Simulation summary

DFT-HSE06 run on α-alumina [R-3c], technetium substituting for aluminum, charge +3, spin 1/2, about C1 symmetry, nucleus: O with 1 Tc at 1.84 Å and 3 Al at 1.93 to 2.16 Å, 1.84 Å from the atom with the most spin finished: isotropic ¹⁷O hyperfine coupling a = -3.64 MHz, axial ¹⁷O hyperfine coupling b (A∥ = a + 2b) = -15.6 MHz, quadrupole coupling eQVzz/h of ¹⁷O = -2.92 MHz, field-gradient asymmetry η = 0.74, net spin on the atom (in its Voronoi cell) = 0.066 electrons, net s spin on the atom (in its PAW sphere) = 0.001 electrons